Computed values

NbAl$_{3}$Sr$_{3}$Si$_{2}$O$_{14}$ (P321) by r²SCAN -> average QTAIM atomic volume of Sr 17.0 Å³, average QTAIM atomic volume of Al 3.5 Å³, average QTAIM atomic volume of Nb 8.7 Å³, average QTAIM atomic volume of Si 2.8 Å³, average QTAIM atomic volume of O 15.6 Å³